| Crystal | Symmetry | Theory | Remark | Formation energy [eV per atom] |
|---|---|---|---|---|
| Cd2Zn2Se2TeS | P3 | PBE+D3(BJ) | doubtful: it includes the strain energy of another functional's geometry | -0.61 |